## H$_6$OsY (#166)
PBEsol results
Θ$_D$ (elastic): 274.1 K

## AuLaO$_2$ (#194)
r²SCAN+D4 results
remark: doubtful
relative permittivity ε$_r$ (electronic contribution, averaged over directions): 7.140
n$_∞$ (orientational average): 2.672

## rocksalt PbS, +1% [110] uniaxial strain
PBEsol results
lowest zone-centre optic mode frequency (negative when imaginary): 58.86 1/cm

## Fe$_6$SbSi (#123)
r²SCAN results
remark: doubtful: it relaxed to a cell whose proportions differ from the given one's by over 8%
lowest zone-centre optic mode frequency (negative when imaginary): 120.5 1/cm

## BaN$_2$SrZn (#107)
PET-OMat-S (machine-learned potential) results
lowest zone-centre optic mode frequency (negative when imaginary): 74.50 1/cm

## Au$_2$In$_2$SSe$_3$ (#6)
DSH results
computed minimum vertical band gap: 3.303 eV

## GaWO4F (P4/nmm)
AM05 results
computed energy gap: 3.48 eV

## AlLi$_2$Pt (#216)
BLYP results
DOS within ~0.2 eV of E$_F$: 0.357 states/eV per atom
mean carrier speed at the Fermi energy: 8.254 10⁵ m/s
direction-averaged Drude plasma frequency: 7.068 eV
directionally averaged resistivity–mean free path product: 9.026 10⁻¹⁶ Ω m²

## AgTiZn$_2$ (#225), at the lattice parameters of ZrAgZn$_2$
r²SCAN results
DOS within ~0.2 eV of E$_F$: 0.637 states/eV per atom
mean carrier speed at the Fermi energy: 3.372 10⁵ m/s

## BiLiS$_2$ (#166), under biaxial strain of +0.75% in the (0001) plane
LDA results
mean atomic volume: 20.3 Å³/atom

## CaLaPd (#63)
BEEF-vdW results
mean atomic volume: 32.3 Å³/atom

## Ag$_2$LiSi (#225)
rev-vdW-DF2 results
remark: without LO-TO splitting
highest-frequency Γ mode without LO–TO splitting: 335 1/cm

## Cu$_2$Ni$_3$Y (#191), +1.5% biaxial strain parallel to (0001), zero out-of-plane strain
MACE-MPA-0 (machine-learned potential) results
energy difference ΔE with respect to the unstrained lattice: 5.526 meV atom⁻¹
avg. in-plane stress (+ = tension): 4.035 GPa

## NZnZr$_2$ (#166)
HISS results
computed energy gap: 0.00 eV

## N$_3$NbRuTa (#38)
HSE06 results
computed energy gap: 0.00 eV

## B2PAs (P-4m2), -1.5% biaxial strain in the (100) plane
optB86b-vdW results
mean atomic volume: 12.4 Å³/atom

## Cu$_2$MgMo (#123)
WC results
DOS within ~0.2 eV of E$_F$: 0.466 states/eV per atom
mean carrier speed at the Fermi energy: 5.400 10⁵ m/s

## C$_4$HfSi$_3$ (#115), at the lattice parameters of TiSi$_3$C$_4$
GW (G0W0 from PBE) results
computed minimum vertical band gap: 1.403 eV

## Al$_6$AsInP$_6$ (#160)
PET-MAD-S 1.6 (machine-learned potential) results
elastic tensor component C$_{44}$: 37.63 GPa
ν$_{VRH}$: 0.262
empirical Vickers hardness estimate: 6.442 GPa
longitudinal sound speed in the polycrystalline material: 6.690 km/s
isotropic aggregate V$_S$: 3.798 km/s
Θ$_D$ (elastic): 451.7 K

## AgCuS (#194)
PET-OMat-S (machine-learned potential) results
formation enthalpy: -0.04 eV/atom

## PtS$_4$Se$_2$Zr$_2$ (#156)
r²SCAN+D3(BJ) results
computed energy gap: 0.55 eV

## HfN$_3$TaZr (#15)
HSE06 results
computed energy gap: 0.00 eV

## GaGe$_2$Mn$_2$Zn (#63)
MACE-MPA-0 (machine-learned potential) results
Hill shear modulus: 44.24 GPa
Hill-averaged Young's modulus: 113.1 GPa
maximum zone-centre phonon frequency ω$_{max}$ of the modelled cell: 212.8 1/cm
enthalpy of mixing ΔH$_{mix}$ from the I4/mmm end members MnGaGe and MnZnGe: 4.301 meV atom⁻¹
ν$_{VRH}$: 0.278
longitudinal sound speed in the polycrystalline material: 4.465 km/s

## PdTa (#129)
SevenNet-0 (machine-learned potential) results
remark: without LO-TO splitting
highest-frequency Γ mode without LO–TO splitting: 188 1/cm

## Be2Zn3S5 (R3m)
PET-MAD-S 1.6 (machine-learned potential) results
formation enthalpy: -1.07 eV/atom

## alpha-rhombohedral B, +0.75% [11$\bar{2}$0] uniaxial strain
r²SCAN results
energy difference ΔE with respect to the unstrained lattice: 0.529 meV atom⁻¹
longitudinal stress in uniaxial tension (+) or compression (−): 3.078 GPa

## InRh$_2$Zn (#123), under biaxial strain of -2% in the (110) plane
r²SCAN results
a-axis length: 3.100 Å
unit-cell parameter c: 6.032 Å
density: 11.07 g cm⁻³
average distance from each atom to its closest neighbor: 2.602 Å
minimum distance from In to its nearest neighbors: 2.683 Å
maximum distance from In to its first-shell neighbors: 3.100 Å

## BaCaCs$_2$Se$_4$Zn (#8)
HSE06 results
computed energy gap: 2.54 eV

## Ca$_6$S$_5$Se (#12)
r²SCAN results
static relative permittivity: 10.9

## Al$_3$AuRh$_2$Zr$_3$ (#189)
PBEsol results
mean atomic volume: 17.3 Å³/atom

## ZnO (P3m1), +1.2% biaxial strain in the (0001) plane
Tersoff (force field) results
energy difference ΔE with respect to the unstrained lattice: 2.331 meV atom⁻¹
avg. in-plane stress (+ = tension): 2.647 GPa

## Al$_3$Hf$_2$MnTi (#183), -2% [11$\bar{2}$0] uniaxial strain
r²SCAN+rVV10 results
remark: doubtful
DOS within ~0.2 eV of E$_F$: 0.496 states/eV per atom
spin polarisation of the electronic states near the Fermi level: 42.35 %
largest atomic spin magnetic moment: 3.360 μB
energy difference ΔE with respect to the unstrained lattice: 4.293 meV atom⁻¹
longitudinal stress in uniaxial tension (+) or compression (−): -3.963 GPa